Computed values

* LaPdAlGaGe (C2): SevenNet-0 (machine-learned potential) energy of mixing from LaPdGa2Ge and LaPdAl2Ge in the Imm2 structure 6.817 meV/atom